{"compound": "Y8CSe3S4", "space_group": "R-3m", "system": "neutral Y interstitial, 32-atom cell, from the pure elements", "method": "rSCAN", "remark": "doubtful: it includes the strain energy of another functional's geometry", "defect formation enthalpy ΔHf [eV]": 4.98}
{"compound": "hexagonal NiNbP2", "space_group": "No. 194", "method": "DFT (PBEsol)", "remark": "without LO-TO splitting", "highest phonon wavenumber at q = 0 (without LO–TO splitting) [cm^-1]": 364}
{"compound": "hexagonal YNi2Zn3", "space_group": "No. 191", "system": "point defect v_{Y}^{0}, 36-atom supercell", "method": "r²SCAN+rVV10", "average DOS within approximately ±0.4 eV of the Fermi level [states/eV per atom]": 0.550}
{"compound": "tetragonal TaPt9Ga2", "space_group": "No. 123", "system": "point defect Cd_{Ga}, 1 in every 8 substituted", "method": "r2SCAN meta-GGA", "average DOS within approximately ±0.4 eV of the Fermi level [states/eV per atom]": 0.427}
{"compound": "trigonal Ba3FeSb2O6", "space_group": "No. 164", "method": "DFT (PBEsol)", "remark": "not the ground state", "average DOS within approximately ±0.4 eV of the Fermi level [states/eV per atom]": 0.433, "spin polarization near the Fermi level [%]": -52.80, "GH [GPa]": 37.32, "Young's modulus (Voigt–Reuss–Hill average) [GPa]": 97.45, "C11 [GPa]": 152.2, "C12 [GPa]": 63.26}
{"compound": "MoPd9Ag2", "space_group": "P4/mmm", "system": "In substituting for Ag, 1 in 4", "method": "r2SCAN meta-GGA", "ΔE_sub [eV]": -1.84}
{"compound": "CaPd2PAs", "space_group": "I4mm", "system": "Bi substituting for As, 1 in 9", "method": "HSE06 hybrid DFT", "remark": "doubtful: it includes the strain energy of another functional's geometry", "ΔE_sub [eV]": 1.13}
{"compound": "orthorhombic Mn3Ir5", "space_group": "No. 65", "method": "DFT (PBEsol)", "remark": "doubtful", "average DOS within approximately ±0.4 eV of the Fermi level [states/eV per atom]": 0.824, "spin polarization near the Fermi level [%]": 30.67, "highest spin moment of any atom [μB]": 2.539}
{"compound": "trigonal W2Mo3AlN6", "space_group": "No. 156", "method": "BLYP", "average DOS within approximately ±0.4 eV of the Fermi level [states/eV per atom]": 0.579}
{"compound": "NiAuIn2", "system": "film with its surfaces parallel to the (11-20) planes, approximately 8 Å thick, with Al on the outermost In sites", "method": "r2SCAN meta-GGA", "calculated energy band gap [eV]": 0.00}
{"compound": "monoclinic Ga3AlAs2Sb2(010) surface", "space_group": "No. 8", "system": "4.2-Å-thick slab", "method": "DFT (PBEsol)", "surface energy [J/m2]": 0.48}
{"compound": "trigonal MgCd2S2Te(11-20) surface", "space_group": "No. 156", "system": "4.2-Å-thick slab", "method": "HSE06 hybrid DFT", "E_vac − E_VBM [eV]": 6.54}